{"formula": "amorphous SiO2 surface with 4.1 fluorine atoms per square nanometer", "case": "etch step (*O)SiF3 + HF(g) + H2O(g) → *OH + H2O(g) + SiF4(g) (HF breaking the last Si-O back bond, with H2O as the proton's relay; once the site has reacted with 1 HF), initial d(Si-F) = 1.56, 1.57, 1.57 Å and d(Si-O) = 1.61 Å at the reacting Si, 1.61 Å bond broken, cell area 1.45 nm²", "xc": "transition-state theory on HSE06-D3(BJ)//r2SCAN+rVV10", "remark": "r2SCAN+rVV10 missed its lab check on barriers; one patch of a glass that a learned potential made; one site of one small amorphous model; the products lie above the transition state; the saddle may be that of another motion; the surface is metastable, as it has a lower form", "log10 of the rate constant of crossing the barrier in s⁻¹ (from the adsorbed state, 25 °C)": 2.1, "log10 of the rate constant of crossing the barrier in s⁻¹ (from the adsorbed state, 250 °C)": 6.0, "log10 of the rate constant of crossing the barrier in s⁻¹ (from the adsorbed state, 600 °C)": 8.0}